Calculated properties

Formula & Symmetry & Theory & Remark & Result \\
\hline
Cu3VO4 & I-42m & r²SCAN & has imaginary modes & maximum imaginary frequency in the phonon spectrum (given as negative) -65 cm^-1; highest lattice vibrational frequency 768 cm^-1; frequency of the highest longitudinal optical (LO) mode at the Γ point 754 cm^-1 \\
CaGeVO5 & C2/c & r2SCAN+U & has imaginary modes & maximum imaginary frequency in the phonon spectrum (given as negative) -244 cm^-1; highest lattice vibrational frequency 885 cm^-1 \\
Sr2CoPtO6 & P-1 & r2SCAN+U & has imaginary modes & maximum imaginary frequency in the phonon spectrum (given as negative) -44 cm^-1 \\
LuGaO3 & P63/mmc & r²SCAN & has imaginary modes & maximum imaginary frequency in the phonon spectrum (given as negative) -100 cm^-1; highest lattice vibrational frequency 719 cm^-1 \\
SrMn(PO4)2 & C2/m & r2SCAN+U & has imaginary modes & maximum imaginary frequency in the phonon spectrum (given as negative) -50 cm^-1; highest lattice vibrational frequency 1194 cm^-1 \\
PbBi2Ta2O9 & Cmcm & r²SCAN & has imaginary modes & maximum imaginary frequency in the phonon spectrum (given as negative) -45 cm^-1; highest lattice vibrational frequency 921 cm^-1; frequency of the highest longitudinal optical (LO) mode at the Γ point 921 cm^-1 \\
SrAgW2O8 & P-1 & r²SCAN & has imaginary modes & maximum imaginary frequency in the phonon spectrum (given as negative) -18 cm^-1; highest lattice vibrational frequency 943 cm^-1; frequency of the highest longitudinal optical (LO) mode at the Γ point 943 cm^-1 \\
BaSnSiS4 & P21/m & r2SCAN+rVV10 & has imaginary modes & maximum imaginary frequency in the phonon spectrum (given as negative) -25 cm^-1; highest lattice vibrational frequency 569 cm^-1; frequency of the highest longitudinal optical (LO) mode at the Γ point 569 cm^-1 \\
Dion–Jacobson layered perovskite CsBa2Nb3O10 & - & r²SCAN & has imaginary modes & maximum imaginary frequency in the phonon spectrum (given as negative) -59 cm^-1; highest lattice vibrational frequency 951 cm^-1 \\
BaTiO3 & C2221 & r²SCAN & has imaginary modes & maximum imaginary frequency in the phonon spectrum (given as negative) -15 cm^-1; highest lattice vibrational frequency 790 cm^-1 \\
In2V2O7 & Fd-3m & r2SCAN+U & has imaginary modes & maximum imaginary frequency in the phonon spectrum (given as negative) -139 cm^-1; highest lattice vibrational frequency 804 cm^-1 \\
LaScIrO6 & P-31c & r²SCAN & has imaginary modes & maximum imaginary frequency in the phonon spectrum (given as negative) -12 cm^-1; highest lattice vibrational frequency 725 cm^-1 \\
Ba2Y2Mn4O11 & Cmmm & r2SCAN+U & has imaginary modes & maximum imaginary frequency in the phonon spectrum (given as negative) -147 cm^-1; highest lattice vibrational frequency 792 cm^-1; frequency of the highest longitudinal optical (LO) mode at the Γ point 777 cm^-1 \\
vacancy-ordered double perovskite Rb2TeBr6 & Fm-3m & r2SCAN+rVV10 & has imaginary modes & maximum imaginary frequency in the phonon spectrum (given as negative) -15 cm^-1; highest lattice vibrational frequency 229 cm^-1; frequency of the highest longitudinal optical (LO) mode at the Γ point 227 cm^-1 \\
RbCaF3 & Pm-3m & r²SCAN & has imaginary modes & maximum imaginary frequency in the phonon spectrum (given as negative) -54 cm^-1; highest lattice vibrational frequency 501 cm^-1; frequency of the highest longitudinal optical (LO) mode at the Γ point 501 cm^-1 \\
Rb3ScO3 & C2/m & r²SCAN & has imaginary modes & maximum imaginary frequency in the phonon spectrum (given as negative) -27 cm^-1; highest lattice vibrational frequency 657 cm^-1; frequency of the highest longitudinal optical (LO) mode at the Γ point 657 cm^-1 \\
Ag3AsSe4 & P-43m & r2SCAN+rVV10 & has imaginary modes & maximum imaginary frequency in the phonon spectrum (given as negative) -16 cm^-1; highest lattice vibrational frequency 244 cm^-1 \\
TeSO4 & Ima2 & r²SCAN & has imaginary modes & maximum imaginary frequency in the phonon spectrum (given as negative) -48 cm^-1; highest lattice vibrational frequency 1009 cm^-1; frequency of the highest longitudinal optical (LO) mode at the Γ point 1009 cm^-1 \\
Ag2TeO3 & C2/m & r2SCAN+rVV10 & has imaginary modes & maximum imaginary frequency in the phonon spectrum (given as negative) -27 cm^-1; highest lattice vibrational frequency 737 cm^-1; frequency of the highest longitudinal optical (LO) mode at the Γ point 736 cm^-1 \\
LaYIrO6 & P-31c & r²SCAN & has imaginary modes & maximum imaginary frequency in the phonon spectrum (given as negative) -32 cm^-1; highest lattice vibrational frequency 716 cm^-1 \\
CaSiF6 & Fm-3m & r²SCAN & has imaginary modes & maximum imaginary frequency in the phonon spectrum (given as negative) -34 cm^-1; highest lattice vibrational frequency 836 cm^-1; frequency of the highest longitudinal optical (LO) mode at the Γ point 836 cm^-1 \\
Ca2FeAsO6 & P4mm & r2SCAN+U & has imaginary modes & maximum imaginary frequency in the phonon spectrum (given as negative) -19 cm^-1; highest lattice vibrational frequency 829 cm^-1; frequency of the highest longitudinal optical (LO) mode at the Γ point 823 cm^-1 \\
BaAg2ZrF8 & P2/m & r²SCAN & has imaginary modes & maximum imaginary frequency in the phonon spectrum (given as negative) -105 cm^-1; highest lattice vibrational frequency 565 cm^-1; frequency of the highest longitudinal optical (LO) mode at the Γ point 565 cm^-1 \\
TaS2 & P63/mmc & r2SCAN+rVV10 & has imaginary modes & maximum imaginary frequency in the phonon spectrum (given as negative) -17 cm^-1; highest lattice vibrational frequency 397 cm^-1 \\